Calculated properties

We ran r²SCAN+rVV10 on the polar o-phase of HfO2 (Pca2₁) (coherent with the (001) plane of the polar phase at -1% biaxial strain, in its own most stable orientation) (remark: not checked against measurements) and found that its ΔE vs. polar Pca21 film is 0.0 meV per formula unit.